Crystal  System  Method  Remark  Result
the aqueous cleavage of the Sn-O bond of Sn(OH)3-OGa(OH)2(H2O) (a cluster model of an oxide of In, Ga, Zn or Sn, such as IGZO or ITO) by F⁻  3 further explicit waters, etchant at 1 mol/L, a path on which the metal first binds the new group  ωB97M-V/SMD//B3LYP-D4  this method missed its lab check; includes the metal's uptake of water; the metal may hold too few waters; forms with a further bridge, which can be much lower, were left out  ΔG_RC relative to isolated reactants (T = 25 °C) -63.3 kJ mol⁻¹; ΔG_TS1 referenced to the separate reactants (Sn–F bond making and H transfer, T = 25 °C) -31.2 kJ mol⁻¹; ΔG(separated reactants → intermediate) at 25 °C, with the bond still intact and a new ligand other than water on the metal -83.4 kJ mol⁻¹; Gibbs free energy of TS2 (Sn–O bond cleavage) relative to the separated reactants at 25 °C -36.2 kJ mol⁻¹; free energy of the product complex with respect to the isolated reactants at 25 °C -69.6 kJ mol⁻¹
Si nitride Si-N scission by H₂SO₄ (SiF₃-N(SiH₃)₂ cluster, aqueous phase)  associative mechanism, 3 additional explicit waters, preformed etchant complex at 1 mol/L  r2SCAN-D4/SMD//B3LYP-D4  this method missed its lab check  ΔG_RC relative to isolated reactants (T = 25 °C) 32.7 kJ mol⁻¹; Gibbs free energy of the first intermediate (adduct) relative to the separated reactants at 25 °C 35.3 kJ mol⁻¹; G(TS2) − G(separated reactants) for H transfer at 25 °C 41.6 kJ mol⁻¹; G(INT2, adduct) − G(separated reactants) at 25 °C 35.4 kJ mol⁻¹; ΔG(separated reactants → adduct IM3) at 25 °C 22.7 kJ mol⁻¹; Gibbs energy of the fourth transition state relative to the separated reactants (Si-O forms and H transfer, 25 °C) 45.0 kJ/mol
cleavage of the Ga–P bond by HF in water for the Ga(OH)₂(H₂O)-PH₂ cluster model of GaP  no further explicit waters, etchant at 1 mol/L, a path on which the metal first binds the new group  ωB97M-V/SMD//B3LYP-D4  this method missed its lab check; includes the metal's uptake of water; the metal may hold too few waters  ΔG_RC relative to isolated reactants (T = 25 °C) -11.8 kJ mol⁻¹; ΔG_TS1 referenced to the separate reactants (Ga–F bond making and H transfer, T = 25 °C) 18.0 kJ mol⁻¹; Gibbs energy change at 25 °C from the separated reactants to the first intermediate (bond uncleaved, metal bearing a new group other than water) -39.0 kJ mol⁻¹; ΔG(separated reactants → TS2) at 25 °C with 2 H transfers in TS2 41.9 kJ mol⁻¹; G(INT2) − G(separated reactants) at 25 °C (bond intact, new non-aqua ligand on the metal) -21.8 kJ mol⁻¹; Gibbs free energy change from the isolated reactants to transition state 3 (gallium–phosphorus bond scission) at 25 °C 2.5 kJ mol⁻¹
aqueous-phase oxidation of In(OH)₂(H₂O)-NH₂ (a model cluster for InN) with H₂O₂ at the In-N bond  3 extra explicit H2O, [etchant] = 1 M, multistep oxidation pathway  ωB97M-V/SMD//B3LYP-D4  this method missed its lab check; includes the metal's uptake of water; the metal may hold too few waters  ΔG_RC relative to isolated reactants (T = 25 °C) -7.4 kJ mol⁻¹; relative Gibbs energy of TS1 (In-O formation, 25 °C, separated reactants taken as zero) 31.7 kJ mol⁻¹; ΔG(separated reactants → intermediate) at 25 °C, with the bond still intact and a new ligand other than water on the metal -7.9 kJ mol⁻¹; free energy of the product complex with respect to the isolated reactants at 25 °C -83.4 kJ mol⁻¹
the aqueous cleavage of the Si-Ge bond of SiH(GeH3)F-GeH3 (a cluster model of SiGe) by OH⁻  3 further explicit waters, etchant at 1 mol/L, associative path  ωB97M-V/C-PCM//B3LYP-D4  this method missed its lab check  ΔG_RC relative to isolated reactants (T = 25 °C) 36.3 kJ mol⁻¹; Gibbs free energy of the first intermediate (adduct) relative to the separated reactants at 25 °C -32.8 kJ mol⁻¹; Gibbs free energy of TS2 (Si–Ge bond cleavage) relative to the separated reactants at 25 °C -26.9 kJ mol⁻¹; ΔG(IM2) relative to isolated reactants (bond cleaved, new group on central atom, T = 25 °C) -34.2 kJ mol⁻¹; free energy of the third activated complex (H transfer) relative to the sum of the individual reactant free energies at 25 °C -26.6 kJ mol⁻¹; free energy of the product complex with respect to the isolated reactants at 25 °C -105.1 kJ mol⁻¹
H₂PO₄⁻-assisted hydrolysis of the Si–O bond in Si(OSiH₃)₂F-OSiH₃ (SiO₂ cluster model) in aqueous solution  associative pathway, 3 additional explicit waters, etchant concentration 1 mol/L  LC-ωPBE-D3(BJ)/SMD//B3LYP-D4  this method missed its lab check  ΔG_RC relative to isolated reactants (T = 25 °C) 23.3 kJ mol⁻¹; relative Gibbs energy of TS1 (Si-O formation, 25 °C, separated reactants taken as zero) 49.0 kJ mol⁻¹; Gibbs free energy of the first intermediate (adduct) relative to the separated reactants at 25 °C 36.6 kJ mol⁻¹; G(TS2) − G(separated reactants) for H transfer at 25 °C 38.8 kJ mol⁻¹; G(INT2, adduct) − G(separated reactants) at 25 °C 33.8 kJ mol⁻¹; ΔG(separated reactants → adduct IM3) at 25 °C 44.0 kJ mol⁻¹
cleavage of the Si–Ge bond by HF in water for the SiH₂(OH)-Ge(SiH₃)₃ cluster model of SiGe  associative pathway, 3 additional explicit waters, etchant concentration 1 mol/L  PBE0-D3(BJ)/SMD//B3LYP-D4  this method missed its lab check  ΔG_RC relative to isolated reactants (T = 25 °C) 14.6 kJ mol⁻¹; Gibbs free energy of the first transition state (Si-F bond formation and 2 H transfers) relative to the separated reactants at 25 °C 54.2 kJ mol⁻¹; Gibbs free energy of the first intermediate (adduct) relative to the separated reactants at 25 °C 43.0 kJ mol⁻¹; ΔG(IM2) relative to isolated reactants (bond cleaved, new group on central atom, T = 25 °C) 30.0 kJ mol⁻¹; free energy of the third activated complex (H transfer) relative to the sum of the individual reactant free energies at 25 °C 31.8 kJ mol⁻¹; free energy of the product complex with respect to the isolated reactants at 25 °C -51.9 kJ mol⁻¹
aqueous reaction Si(NH₂)₂(OH)-NHSiH₃ + HF + H₃PO₄ (Si–N cleavage, silicon nitride cluster model)  associative mechanism, 3 additional explicit waters, preformed etchant complex at 1 mol/L  ωB97M-V/SMD//B3LYP-D4  this method missed its lab check  ΔG_RC relative to isolated reactants (T = 25 °C) 9.2 kJ mol⁻¹; Gibbs free energy of the first intermediate (adduct) relative to the separated reactants at 25 °C -77.8 kJ mol⁻¹; free energy of the second transition state (formation of the Si–O bond) relative to the isolated reactants at 25 °C -50.9 kJ mol⁻¹; G(INT2, adduct) − G(separated reactants) at 25 °C -67.2 kJ mol⁻¹; ΔG(separated reactants → adduct IM3) at 25 °C -104.5 kJ mol⁻¹; Gibbs free energy change at 25 °C on going from the separated reactants to transition state 4 (breaking of the Si-N bond) -80.0 kJ mol⁻¹